Computed values

The (001) surface of SrLaSi3 (Cmcm) (14.1 Å film) was studied in r²SCAN+SOC, where its mean density of states in a window of roughly ±0.2 eV centred on E$_F$ equals 0.522 states/eV per atom.

Within HISS, a (11$\bar{2}$0) thin film of In$_4$NP$_3$ (~10 Å thick) is found to have a calculated lowest direct bandgap of 1.615 eV.

Within r2SCAN meta-GGA, Sr$_2$TiTaO$_6$ (#225) is found to have a mean density of states in a window of roughly ±0.4 eV centred on E$_F$ of 0.208 states/eV per atom.

Within r²SCAN+rVV10, the (100) surface of CaFeCoC2 (I-4m2) (8.5 Å film) (remark: doubtful: it includes the strain energy of another functional's geometry) is found to have a surface formation energy of 2.41 J/m^2.